Simulation summary

Ni$_7$Pt$_4$ (#2) by r2SCAN meta-GGA -> elongation of the crystal's equilibrium form 1.018, flatness of the Wulff construction 1, proportion of the equilibrium particle surface occupied by the dominant facet type 21 %, area-weighted mean surface energy from the Wulff construction 1.89 J/m², formation energy E$_f$ of 5 nm NPs 0.119 eV/atom, ECS sphericity 0.91